First-principles data

## AgMgGaTe3 (space group C2221)
r2SCAN results
high-frequency dielectric constant ε∞ (r2SCAN): 7.63

## LiGaSi2Se6 (space group #9)
HSEsol results
calculated E_gap: 3.1 eV